{"formula": "trigonal Bi₃SeI₇", "sg": "No. 156", "xc": "r²SCAN+rVV10", "calculated band gap Eg [eV]": 2.20}
{"formula": "half-Heusler LiCdAs", "sg": "No. 216", "xc": "r²SCAN", "Fröhlich-model mass m* of valence-band holes [m_0]": 0.37, "Fröhlich effective mass for electrons [m_0]": 0.040}